Computed values

Crystal & Symmetry & System & Method & Remark & Result \\
\hline
FeCo₃B₄ & Pm & neutral Fe-site vacancy (V(Fe)), cell size N_atoms = 32 & PBEsol & - & DOS within ~0.4 eV of EF 0.593 states/eV per atom; spin polarization P close to the Fermi level -15.97 %; total magnetization of the cell 1.728 μB; maximum local spin moment 0.926 μB \\
CdBr2 & R-3m & sheet, 3 layers & HSE06+D3 & - & ionization potential (IP) 8.09 eV \\
Sn₃GeSi₈ & P3m1 & - & PBEsol & - & computed E_LUMO − E_HOMO 0.000 eV \\
MgMoPd6 & P4/mmm & Li substituting for Pd (next to 4 Mo and 8 Pd), 1 in 24 & r²SCAN & - & DOS within ~0.4 eV of EF 0.541 states/eV per atom \\
Ir₂PdNi (11-20) & R-3m & 5.4 Å thick & vdW-DF-cx & doubtful: it includes the strain energy of another functional's geometry & γ_surf 3.26 J/m² \\
Pd₇SnP₂ & Fmmm & Au-for-Pd substitution (Au(Pd)) (12-fold site), 1 out of 21 & WC & doubtful: it includes the strain energy of another functional's geometry & ΔE_sub 0.86 eV \\
ZnAlPS & - & (11-20) film, about 13 Å thick (on the ordered crystal's own axes), with As for the outermost P & HSE06 & - & computed VBM–CBM gap 2.54 eV \\
Hf3Si2 & P4/mbm & Co substituting for Si, 1 in 12 & r2SCAN+rVV10 & - & DOS within ~0.4 eV of EF 0.667 states/eV per atom \\
Au2Cu3 & - & (001) film, about 15 Å thick & PBEsol & - & DOS within ~0.2 eV of EF 0.299 states/eV per atom \\
Ca₃Ag₃As₂Sb (10-10) & P-62m & 6.2 Å thick & LDA & doubtful: it includes the strain energy of another functional's geometry & γ_surf 1.11 J/m² \\
In₂Si₂P₃Br₃ & - & isolated sheet & HLE16 & - & computed widest gap in the density of states around EF 1.983 eV; computed E_LUMO − E_HOMO 1.983 eV \\
Fe4AlSi3 & P4/mmm & neutral Fe vacancy, 32-atom cell & MS1 & - & DOS within ~0.4 eV of EF 0.315 states/eV per atom \\